Calculated properties

At the r²SCAN-L level, CoPd (Pmma) (remark: doubtful: it includes the strain energy of another functional's geometry) shows a ΔH_mix from the P63/mmc end members Co and Pd of 61.23 meV/atom.